According to r²SCAN, an In atom (bonded to 5 O and 1 H; to 6 O without the defect; 2.34 Å from the defect) at an O vacancy holding one H (charge +1; as H on metal; the missing O was bonded to 4 In; nearest metals In at 2.0 Å, In at 2.3 Å, In at 2.4 Å, In at 2.4 Å and In at 3.4 Å) in amorphous phase of In-Ga-Zn-O with 3:1:2 cation stoichiometry (remark: not checked against measurements; a learned potential made the glass; the structure isn't a minimum in HSE06; includes a lasting rearrangement of the glass; without the cell's charged background, about 0.2 eV higher per unit of positive charge; with the core hole its sign may differ) has an initial-state In 1s binding-energy shift (relative to its element's mean in the defect-free film) of 0.41 eV and an initial-state In 1s binding-energy shift (relative to the same atom without the defect) of 0.19 eV.